According to DFT-r2SCAN, W interstitial in a-TiO₂ (charge +6 e, most stable site in each amorphous cell, cell-averaged) (remark: this method missed its lab check; a learned potential made the glass) has a distance from W to its nearest atom of 1.75 Å.
At the DFT-r2SCAN level, substitutional W on the C site at the 30° Shockley partial dislocation in carbon (C) (Fd3̄m) (Burgers vector 1/6⟨112⟩, line along ⟨110⟩, glide plane (111), core structure: glide set, with its core atoms paired along the line, one defect per 10.1 Å of line) shows a distance from W to its nearest atom (in the bulk, charge 0) of 1.86 Å, a Löwdin charge of W (in the bulk, charge 0) of 0.85 e, a Hirshfeld moment of W (in the bulk, charge 0) of 1.30 μB and a relaxation volume (in the bulk, charge 0) of 15.5 Å³.
According to DFT-r2SCAN, Si-site W at the Si-core 90° partial (Shockley type, basal plane) in silicon carbide (SiC) (P6₃mc) (4H polytype, Burgers vector 1/3⟨1-100⟩, line along ⟨11-20⟩, glide plane (0001), core structure: glide set, with the double-period reconstruction, one defect per 12.3 Å of line) has a distance from W to its nearest atom (in the bulk, charge +1) of 1.98 Å, a Löwdin charge of W (in the bulk, charge +1) of 1.18 e and a Hirshfeld moment of W (in the bulk, charge +1) of 0.67 μB.
According to DFT-r2SCAN, an extra W atom in hydrogenated amorphous silicon carbonitride (SiCN:H) with 39% H (charge +1, mean over cells' lowest sites) (remark: this method missed its lab check; the glass is a bond-switching model) has a distance from W to its nearest atom of 1.70 Å.